{"formula": "V2ZnN", "sg": "R-3m", "xc": "DFT-r2SCAN", "average DOS within approximately ±0.4 eV of the Fermi level [states/eV per atom]": 0.674}
{"formula": "Co₂AuS₄", "sg": "I4₁/amd", "case": "V_{Au} (q = 0), supercell of 28 atoms", "xc": "r2SCAN+rVV10", "average DOS within approximately ±0.4 eV of the Fermi level [states/eV per atom]": 0.505}
{"formula": "CrRu₂Sn", "sg": "R3̄m", "case": "vanadium substituting for chromium, substituted fraction x = 1/8", "xc": "DFT-PBEsol", "remark": "doubtful: the average over energy may be far from the value at the Fermi level itself, and can even change the other way", "average DOS within approximately ±0.4 eV of the Fermi level [states/eV per atom]": 0.729}
{"formula": "Ca2IrAgC", "sg": "P4/mmm", "xc": "vdW-DF2", "average DOS within approximately ±0.4 eV of the Fermi level [states/eV per atom]": 0.359}
{"formula": "SnSi₃", "sg": "P3m1", "xc": "TM", "average DOS within approximately ±0.4 eV of the Fermi level [states/eV per atom]": 0.087}
{"formula": "TiNbWN₃", "sg": "P6̄", "case": "V_{W} (q = 0), supercell of 36 atoms", "xc": "rev-vdW-DF2", "remark": "doubtful: the average over energy may be far from the value at the Fermi level itself, and can even change the other way", "average DOS within approximately ±0.4 eV of the Fermi level [states/eV per atom]": 0.206}
{"formula": "Hf₄C₃Sb", "sg": "P6₃/mmc", "xc": "r2SCAN+D3(BJ)-ATM", "remark": "doubtful", "average DOS within approximately ±0.4 eV of the Fermi level [states/eV per atom]": 0.323}
{"formula": "SiBi3O7", "sg": "P63", "case": "neutral O vacancy (1-fold site), 44-atom cell", "xc": "r2SCAN+rVV10", "average DOS within approximately ±0.4 eV of the Fermi level [states/eV per atom]": 0.325}
{"formula": "NbRhNi4", "sg": "F-43m", "case": "Fe substituting for Rh, 1 in 4", "xc": "DFT-PBEsol", "average DOS within approximately ±0.4 eV of the Fermi level [states/eV per atom]": 1.149, "spin polarisation of the electronic states near the Fermi level [%]": -19.01, "net spin magnetic moment per cell [μB]": 5.295, "max. atomic spin moment ms [μB]": 2.800}
{"formula": "MgYPt2", "sg": "Fm-3m", "case": "neutral Pt vacancy, 32-atom cell", "xc": "BEEF-vdW", "average DOS within approximately ±0.4 eV of the Fermi level [states/eV per atom]": 0.452}
{"formula": "TiNi₂Si₆", "sg": "P3̄m1", "case": "V_{Si} (q = 0) (next to 1 Ni, 3 Si and 3 Ti), supercell of 36 atoms", "xc": "optB88-vdW", "average DOS within approximately ±0.4 eV of the Fermi level [states/eV per atom]": 0.351}
{"formula": "1T-VSe2", "sg": "P-3m1", "case": "Cd substituting for V, 1 in 9", "xc": "r2SCAN+D3(BJ)", "average DOS within approximately ±0.4 eV of the Fermi level [states/eV per atom]": 0.506, "spin polarisation of the electronic states near the Fermi level [%]": 52.19, "max. atomic spin moment ms [μB]": 1.432}
{"formula": "HfTi₂V₂N₅", "sg": "I4/mmm", "xc": "r2SCAN+SOC", "average DOS within approximately ±0.4 eV of the Fermi level [states/eV per atom]": 0.566}
{"formula": "LiBa₃Ru₂O₉", "sg": "P3̄m1", "xc": "DFT-HSE06", "average DOS within approximately ±0.4 eV of the Fermi level [states/eV per atom]": 0.452}
{"formula": "Zr₃TiTe₈", "sg": "C2/m", "case": "V_{Te} (q = 0) (site 4 of 4), supercell of 24 atoms", "xc": "SOGGA", "average DOS within approximately ±0.4 eV of the Fermi level [states/eV per atom]": 0.539}
{"formula": "Pd₄Zn₂SnGe", "sg": "P4/mmm", "xc": "DFT-HSE06", "average DOS within approximately ±0.4 eV of the Fermi level [states/eV per atom]": 0.303}